At the SCAN level, AgSe in Cccm shows a computed band gap of 0.00 eV.